DFT results

Within ωB97X-D3(BJ), gaseous Ti(C5Me5)H3⁻ (doublet, anion of: trihydrido(pentamethylcyclopentadienyl)titanium) is found to have a shortest distance from the central titanium atom to a ligand carbon atom of 2.328 angstrom, a longest centre–ligand distance r$_{max}$(Ti–C) of 2.439 angstrom, a shortest distance from the central titanium atom to a ligand hydrogen atom of 1.798 angstrom, a longest centre–ligand distance r$_{max}$(Ti–H) of 1.833 angstrom, a smallest C5Me5-Ti-H angle of 107 degrees and a largest C5Me5-Ti-H angle of 130 degrees.